Simulation summary

crystal; space group; theory; complexity factor with 10²⁰ holes per cm³ at 300 K
tsumoite (BiTe); -; Boltzmann transport at a constant relaxation time (r²SCAN's bands fitted to HSE06's, with spin-orbit coupling); 3.7
Al2Si5As2; P3m1; Boltzmann transport at a constant relaxation time (r²SCAN's bands fitted to HSE06's, with spin-orbit coupling); 0.7